Crystal, Symmetry, System, Functional, Result, experiment
zinc-blende GaAs, F-43m, -, DFT (PBE), Voigt–Reuss–Hill shear modulus 40.30 GPa; VRH Young's modulus 99.10 GPa; C11 99.12 GPa; C12 42.05 GPa; C44 50.79 GPa; Hill-averaged Poisson ratio 0.230, "shear modulus 48.8 GPa (zincblende, isotropic polycrystal average), Young's modulus 117 GPa, C11 118.8 GPa (zinc blende), C12 53.8 GPa (zinc blende, 300 K), C44 60.4 GPa, Poisson's ratio 0.23"
ZrNbCN, "R3m, #160", "neutral N_C, supercell of 28 atoms", r2SCAN meta-GGA, average outward displacement of the defect's nearest neighbors 0.028 Å; maximum displacement of a host atom from its unrelaxed position 0.054 Å, -